With DFT-PBEsol, we obtain for monoclinic GaAl5N6 [Cm] (remark: doubtful: it includes the strain energy of another functional's geometry) a formation energy of -1.34 eV per atom.

With PET-OMat-S (machine-learned potential), we obtain for orthorhombic NbRuCo [Imma] a formation energy of -0.09 eV per atom.

With DFT-PBE, we obtain for rhombohedral SnBeTe2 [R-3m] (at a pressure of 3 GPa) a density of states within about 0.2 eV of the Fermi level of 0.276 states/eV per atom and a mean Fermi velocity of 7.272 10⁵ m/s.

With PBE+U, we obtain for orthorhombic Eu5Ge2Bi2 [Cmce] a largest spin moment on one atom of 6.780 μB.

With MACE-MPA-0 (machine-learned potential), we obtain for orthorhombic PdNi3Si8 [Cmmm] a volume of 14.3 Å³ per atom.

Calculations on beta-cobalt aluminide (uniaxial ε_[001] = +2.25%, ε⊥ = 0) with PET-MAD-S 1.6 (machine-learned potential) yield a lowest optical phonon at the zone centre (negative if imaginary) of 339.5 cm⁻¹.

With DFT-PBEsol, we obtain for orthorhombic Ti2N2O [Cmc21] (remark: without LO-TO splitting) a highest zone-center phonon frequency of 870 cm⁻¹.

With DFT-PBEsol, we obtain for YInN2 [C2/m] (R-3m order) an energy relative to the Cm order of -6.420 meV/atom.

Calculations on tetragonal Mg2ZrTiO6 [P4/mmm] with DFT-PBEsol (remark: doubtful) yield a hole mass (harmonic mean over directions) of 1.649 m_e.

Calculations on rhombohedral ordered InP0.6As0.4 [R3m] with DFT-PBE yield a volume of 27.7 Å³ per atom.

Calculations on monoclinic ordered AlSe0.5S0.5 [Cm] with DFT (LDA) (remark: doubtful) yield a mean electron effective mass of 0.44 electron masses.

Calculations on a sheet of Sb4Se3S3 with DFT-PBEsol yield a mean distance to the nearest neighbour of 2.520 Å, a height between the outermost atoms of 2.941 Å, a lattice constant a of 4.104 Å, a lattice constant b of 12.58 Å and a mean distance from the Sb site to its 3 nearest neighbours of 2.578 Å.

Calculations on trigonal TiAsCl [P3m1] with optB88-vdW yield an elastic constant C13 of 10.68 GPa, an elastic constant C33 of 38.48 GPa and an elastic constant C44 of 8.95 GPa.

With SevenNet-0 (machine-learned potential), we obtain for Sc2In2GaN5 [Imm2] a volume of 11.9 Å³ per atom.

Calculations on rhombohedral Be3MnAu3Hg [R3] with DFT-PBEsol yield a density of states within about 0.4 eV of the Fermi level of 0.328 states/eV per atom and a largest spin moment on one atom of 3.700 μB.

With DFT-PBE, we obtain for rhombohedral AgLiSb2F12 [R-3m] (at a pressure of 2.5 GPa) a volume of 16.8 Å³ per atom.

Calculations on hexagonal niobium phosphide (NbP) [P-6m2] with DFT (r2SCAN) yield a volume of 16.0 Å³ per atom.

Calculations on monoclinic LiFeTiO4 [C2] with PBE0 yield a largest spin moment on one atom of 4.133 μB.

With GFN1-xTB (tight binding), we obtain for orthorhombic ordered Ge1.5Si1.5C [Pmm2] (+3.6% isotropic strain within the (001) plane) a density of states within about 0.4 eV of the Fermi level of 0.106 states/eV per atom.

With DFT-PBEsol, we obtain for orthorhombic ordered Hf0.75Ti0.25O2 [Amm2] (lattice parameters set to Hf3ZrO8 values) (remark: doubtful) a hole mass (harmonic mean over directions) of 1.533 m_e.

With rigid-ion Morse (force field), we obtain for trigonal CaZnO2 [P3m1] (remark: doubtful: it relaxed to a cell whose proportions differ from the given one's by over 8%) a volume of 15.0 Å³ per atom.

With PET-OMAD-S (machine-learned potential), we obtain for an isolated sheet of gallium triiodide (GaI3) a lowest optical phonon at the zone centre (negative if imaginary) of 42.60 cm⁻¹.

With DFT (r2SCAN), we obtain for Al [Fm-3m] a density of states within about 0.2 eV of the Fermi level of 0.356 states/eV per atom, a mean Fermi velocity of 15.29 10⁵ m/s, a shear modulus (Hill average) of 44.46 GPa, a Young's modulus (Hill average) of 115.1 GPa, an elastic constant C11 of 144.8 GPa and an elastic constant C12 of 67.15 GPa. Experimentally, it has a shear modulus of 25 GPa, a Young's modulus of 70 GPa (thin rod), a C11 of 106.75 GPa (single crystal, 298 K) and a C12 of 62 GPa (fcc, single crystal, 298 K).

With DFT-PBEsol, we obtain for monoclinic SnGeSi2O8 [Pm] (+1.5% (001) biaxial strain, out-of-plane dimension fixed) a calculated band gap of 1.93 eV.

With RPBE, we obtain for hexagonal CdAl2SiO6 [P-6m2] (remark: doubtful: it includes the strain energy of another functional's geometry) a formation energy of -1.71 eV per atom.

With DFT-PBE, we obtain for tetragonal Ca7Fe4Pb13 [P4/m] a lattice constant a of 11.81 Å and a lattice constant c of 4.799 Å.

With DFT (LDA), we obtain for Ga2AlBAs4 [Cm] a hole mass (harmonic mean over directions) of 0.149 m_e.

Calculations on Na2TaBiO6 [P4/mmm] (-1% uniaxial strain along [100]) with DFT-PBEsol yield an energy relative to the unstrained cell of 1.308 meV/atom and a uniaxial stress, positive in tension of -3.467 GPa.

With BLYP, we obtain for tetragonal NaBa2Ta3O10 [P4/mmm] a calculated band gap of 2.08 eV.

Calculations on orthorhombic K2MnS2 [Ibam] with DFT (r2SCAN) (remark: not the ground state) yield a net magnetic moment of 1.00 μB per atom.

Calculations on an isolated sheet of HfZrSnS6 with DFT-PBEsol yield an ionization potential of 6.65 eV.

With DFT-PBEsol, we obtain for tetragonal CZTSe (Cu2ZnSnSe4) [I-42m] (+0.8% isotropic strain within the (001) plane) an energy relative to the unstrained cell of 0.537 meV/atom and a mean in-plane stress, positive in tension of 0.528 GPa.